crystal  symmetry  case  functional  remark  vacuum work function [eV]
BaScSn  P4/nmm  (100) slab, 5.0 Å film  EV93  -  2.40
VMn2Co  Fm-3m  (110) surface, 8.0 Å film  LDA  doubtful  4.54
Sc$_4$Rh$_2$CoPd  R$\bar{3}$m  (10$\bar{1}$0) slab, 5.2 Å film  GGA-PBEsol  -  3.52
Nb2Ti3C5  C2/m  (100) surface, 4.4 Å film  r²SCAN  -  4.11